Calculated properties

Within LAK on r²SCAN geometries, an In atom (with a share of the trapped electrons; neighbours O at 2.11, 2.12 and 2.21 Å; nearest metal Zn at 2.66 Å; 4.05 Å from the defect) at interstitial H (charge -1; as a hydroxyl; nearest metals Zn at 2.5 Å, Zn at 2.6 Å, In at 2.6 Å, In at 2.8 Å and Ga at 2.8 Å) in amorphous oxide with a metal composition of In:Ga:Zn = 2:1:1 (remark: such values missed their lab check, which had only other elements; a learned potential made the glass; metals trap two of the electrons, and in HSE06 such forms are almost never as stable as charge +1; includes a lasting rearrangement of the glass; the sign means little, as η is near 1) is found to have a quadrupole coupling C_Q of ¹¹⁵In of 320 MHz and a field-gradient asymmetry η of 0.96.